Simulation summary

We ran r2SCAN on the (110) surface of Au2MnAl in Fm-3m and found that its surface energy γ is 1.0 J m⁻².